monoclinic PdNiSn4 (P21/c, #14) was studied in r2SCAN, where its cell volume per atom equals 21.2 Å³/atom.
Neutral antisite Sr on the Cd sublattice (Sr_Cd) in monoclinic K2SrCd2O4 (C2/m, #12) (cell size N_atoms = 27) was studied in HSE06, where its mean outward relaxation of the nearest neighbours around the defect equals 0.102 Å and its largest displacement magnitude among host-lattice atoms equals 0.231 Å.
rhombohedral Hf2CS (R3m, #160) was studied in PBEsol, where its E_form equals -1.43 eV/atom.
the trigonal NiSnSb2(11-20) surface (P3m1, #156) (film thickness 6.1 Å) was studied in SevenNet-0 (machine-learned potential), where its surface energy equals 0.07 J/m2.
monoclinic ordered MgSi0.5Ge0.5O3 (Cm, #8) was studied in rigid-ion Morse (force field) (remark: doubtful: it relaxed to a cell whose proportions differ from the given one's by over 8%), where its incompressibility equals 138 GPa.
orthorhombic Pd3Ag4 (Immm, #71) was studied in r2SCAN, where its unit-cell parameter a equals 2.846 Å, its unit-cell parameter b equals 4.001 Å, its c-axis lattice parameter equals 19.93 Å, its density ρ equals 10.99 g cm⁻³, its nearest-neighbor distance averaged over all atoms equals 2.833 Å and its mean Ag–neighbor distance (12 nearest neighbors) equals 2.842 Å.
the trigonal CaYCu2Ge2(11-20) surface (P-3m1, #164) (film thickness 8.4 Å) was studied in HSE06, where its electronic DOS in a window of about ±0.2 eV centered on the Fermi energy equals 0.370 states/eV per atom.
The (001) surface of NaCuF3 (Pnma) (10.7 Å film) was studied in PBEsol+U (remark: doubtful: the cells may differ in a second way, such as a distortion that only some of them made, so their differences needn't come from the stated change), where its computed electronic band gap equals 0.00 eV.